DFT results

At the r2SCAN level, the (301) surface of tetragonal Ag3Zr (space group I4/mmm, No. 139) shows a workfunction of 4.21 eV.

According to r2SCAN, the (021) surface of Hf3Zr5N2 (space group Ibam) has a workfunction of 3.72 eV.

At the r2SCAN level, the (0001) surface of rhombohedral Ti3O2N2 (space group R-3m, No. 166) shows a workfunction of 5.49 eV.

According to r2SCAN, the (001) surface of orthorhombic Pd3Ni3Mo2W (space group Pmmn, No. 59) (non-spin-polarized) has a workfunction of 4.99 eV.

At the r2SCAN+rVV10 level, the (100) surface of tetragonal Bi3PbIn4 (space group I4/mcm, No. 140) shows a workfunction of 4.01 eV.

According to PBEsol, the (0001) surface of hexagonal Pb3Zr5O (space group P63/mcm, No. 193) has a workfunction of 3.42 eV.

At the r2SCAN level, the (111) surface of tetragonal Ti2CrN3 (space group P4/nmm, No. 129) shows a workfunction of 3.24 eV.

At the r2SCAN level, the (103) surface of tetragonal Ga4CuLi2 (space group P4/mmm, No. 123) shows a workfunction of 4.09 eV.

According to r2SCAN, the (01-18) surface of rhombohedral Hf2YN2 (space group R-3m, No. 166) has a workfunction of 2.65 eV.

At the r2SCAN level, the (0001) surface of rhombohedral Sn2Ti4C3 (space group R-3m, No. 166) shows a workfunction of 4.97 eV.

At the r2SCAN level, the (001) surface of Cu2Te (space group C2/m) shows a workfunction of 4.38 eV.

According to PBEsol, the (01-18) surface of rhombohedral Th2LaKTe4 (space group R-3m, No. 166) has a workfunction of 2.88 eV.

According to r2SCAN+rVV10, the (10-2) surface of CsW2ReTe3 (space group P21/m) has a workfunction of 3.01 eV.

At the r2SCAN+rVV10 level, the (110) surface of orthorhombic Os2Pr (space group Ama2, No. 40) shows a workfunction of 3.21 eV.

At the r2SCAN level, the (11-1) surface of Au4Zn (space group C2/m) shows a workfunction of 4.88 eV.

According to r2SCAN, the (100) surface of monoclinic GaIr2 (space group P2/m, No. 10) has a workfunction of 5.18 eV.